With r2SCAN+D3(BJ), we obtain for a two-dimensional (2D) nanosheet of delta-gallium selenide (P6₃mc, No. 186) (number of layers: 3) (remark: doubtful) an electron effective mass m* of 0.15 m₀.
With PBE, we obtain for AgAuAs₂O₆ (C2/c, No. 15) an electron effective mass m* of 0.84 m₀.
Calculations on a sheet of 1T-HfS2 (P-3m1) (3 layers) with LDA yield an electron effective mass m* of 0.43 m₀.
Calculations on a two-dimensional (2D) nanosheet of As₂Te₃ (arsenic telluride) (C2/m, No. 12) (number of layers: 2) with PBEsol+D3 yield an electron effective mass m* of 0.07 m₀.
Calculations on BaSrHfTiO6 (F-43m) with PBEsol yield an electron effective mass m* of 0.60 m₀.
Calculations on Sn₂SiGeO₈ (Pm, No. 6) with PBEsol+D3(BJ) yield an electron effective mass m* of 0.21 m₀.
With PBEsol, we obtain for HfZrGe2O8 (I-4) an electron effective mass m* of 0.77 m₀.
Calculations on Al₆PSb₅ (Pm, No. 6) with mBJ yield an electron effective mass m* of 0.25 m₀.
With PBE+D3(BJ), we obtain for a two-dimensional (2D) nanosheet of AlGaCl₆ (C2, No. 5) (1-layer) (remark: doubtful) an electron effective mass m* of 1.35 m₀.
With PBE, we obtain for Al3Ga2P4Sb (Cm) (remark: doubtful) an electron effective mass m* of 0.40 m₀.
Calculations on CdHg2ZnS4 (Amm2) with PBEsol (remark: doubtful: the gap is so narrow that the bands may be inverted) yield an electron effective mass m* of 0.05 m₀.
Calculations on ScInAlN₃ (Cc, No. 9) with r2SCAN yield an electron effective mass m* of 0.44 m₀.
With PBE, we obtain for MgCd3Hg2Zn2Te8 (C2) an electron effective mass m* of 0.05 m₀.
Calculations on a two-dimensional (2D) nanosheet of Sb₂Se₃ (antimony selenide) (Pnma, No. 62) (number of layers: 2) with LDA (remark: doubtful) yield an electron effective mass m* of 0.19 m₀.
With PBE, we obtain for AlIn₅P₅As (P1, No. 1) an electron effective mass m* of 0.06 m₀.
Calculations on Zn₄Te₂SSe (Amm2, No. 38) with LDA yield an electron effective mass m* of 0.11 m₀.
With PBEsol, we obtain for RbAuCl₃ (C2/m, No. 12) an electron effective mass m* of 0.20 m₀.
Calculations on SnPtS₂Se₂ (Pm, No. 6) with LDA yield an electron effective mass m* of 0.42 m₀.
With PBEsol, we obtain for SnSi₂Ge₃ (I-4m2, No. 119) (remark: doubtful: the gap is so narrow that the bands may be inverted) an electron effective mass m* of 0.13 m₀.
Calculations on a two-dimensional (2D) nanosheet of LiO₄I (I4₁/a, No. 88) (1-layer) with PBE+D3(BJ) yield an electron effective mass m* of 1.06 m₀.
Calculations on ScIn₂AlN₄ (Cm, No. 8) with PBE yield an electron effective mass m* of 0.21 m₀.
With PBEsol, we obtain for Mg3Cd4Hg2Zn3S12 (P31m) an electron effective mass m* of 0.15 m₀.
Calculations on KNa₃Ba₂Sn₂O₈ (P1, No. 1) with PBEsol yield an electron effective mass m* of 0.33 m₀.
Calculations on KF (Fm-3m) with rSCAN yield an electron effective mass m* of 0.55 m₀.